Computed values

According to r2SCAN meta-GGA, the recoil ejection of HfBr from the surface of amorphous HfO2 with 2 Br substituted for each O at 2.5 per nm², from the bare surface (outward-normal kick to the whole HfBr group incl. shared ligands, 3 Hf-O, 3 Hf-Br and 1 Br-Hf bonds to the surface, Hf 1.62 Å below the highest atom, 1.19 nm² cell, 0 K) (remark: a learned potential made the glass) has a pre-recoil average Bader net charge of the bromine atoms bonded to it of -0.63 e, a pre-recoil average Bader net charge of the hafnium atoms bonded to it of 2.60 e and a pre-recoil average Bader net charge of the oxygen atoms bonded to it of -1.30 e.